Q: What does DFT-PBEsol give for a tin-on-gallium substitution in zinc-blende gallium nitride (substitution level 1/16)?
A: The a-axis length is 4.541 Å, the mean dopant–neighbour distance over the 4 closest atoms is 2.083 Å and the per-atom volume change ΔV/V$_{0}$ is 2.908 %.

Q: What does DFT-PBE give for the (110) surface of Hf$_{2}$Pd [I4/mmm] (11.5 Å thick) (remark: doubtful: it includes the strain energy of another functional's geometry)?
A: The surface energy per unit area is 1.83 J/m2.

Q: What does r2SCAN+rVV10 give for a two-dimensional structure of monoclinic arsenic selenide (3 monolayers)?
A: The ionization potential (IP) is 5.58 eV.

In experiments on TaC (Fm-3m), the formation enthalpy is -34 kcal/mol (298 K).
Q: What does r2SCAN+rVV10 give for tantalum carbide [F-43m] (remark: doubtful: it includes the strain energy of another functional's geometry)?
A: The formation energy per atom is -0.23 eV/atom.

Q: What does PBE+D3(BJ) give for a sheet of skippenite (Bi2Se2Te) [R-3m] (1 layer)?
A: The EA is 4.71 eV.

Task: estimate the MACE-MPA-0+D3(BJ) (machine-learned potential) result for SnSiO$_{4}$ [Pc].
Answer: modulus of rigidity (Hill average) 14.72 GPa, polycrystalline Young's modulus (Hill) 33.93 GPa, Poisson's ratio (Voigt–Reuss–Hill average) 0.153, isotropic aggregate V$_{P}$ 3.254 km/s, isotropic aggregate V$_{S}$ 2.083 km/s and θ$_{D}$^el 263.9 K

Task: estimate the DFT-PBEsol result for a carbon-on-nitrogen substitution in Cs$_{4}$NCl [P-43m] (substitution level 1/4).
Answer: a-axis length 7.240 Å, mean dopant–neighbour distance over the 4 closest atoms 3.129 Å and per-atom volume change ΔV/V$_{0}$ 2.762 %

Q: What does LAK give for In$_{3}$P$_{2}$As [Cm]?
A: The electron effective mass m* is 0.09 m_0.

Task: estimate the PET-OMAD-S (machine-learned potential) result for an aluminum-on-silicon substitution in CoNi$_{3}$Si$_{8}$ [Pm-3m] (substitution level 1/16).
Answer: ΔE$_{sub}$ -0.34 eV

Q: What does DFT (r2SCAN) give for C54 TiSi2 [Fddd]?
A: The DOS near E$_{F}$ (about ±0.2 eV) is 0.345 states/eV per atom.

Task: estimate the DFT (LDA) result for the (110) surface of chalcopyrite copper gallium diselenide (3.9 Å thick).
Answer: surface energy per unit area 0.48 J/m2

Q: What does DFT-PBEsol give for the (001) surface of Hf$_{2}$TiN$_{3}$ [Immm] (4.7 Å thick)?
A: The calculated band gap is 0.00 eV.

Q: What does DFT-PBE give for Te substituting for Se (next to 6 Pb) in Pb2SnSe3 [P-3m1] (1 in 12)?
A: The calculated energy separation between the highest filled and lowest empty states is 0.000 eV.

Task: estimate the hybrid DFT (HSE06) result for W$_{2}$S$_{3}$Se [P3m1].
Answer: calculated largest energy gap near the Fermi level 1.342 eV and calculated energy separation between the highest filled and lowest empty states 1.342 eV

Q: What does hybrid DFT (HSE06) give for a (001) film of HfO2 (about 8 Å thick, with Se for the outermost O)?
A: The ionization potential (IP) is 6.30 eV.

Q: What does DFT-PBEsol give for the (110) surface of NaAgCl2 [P4/mmm] (5.5 Å film)?
A: The mean NN distance is 2.690 Å, the film thickness measured between the outermost atomic centers is 3.078 Å and the smallest interatomic separation is 2.625 Å.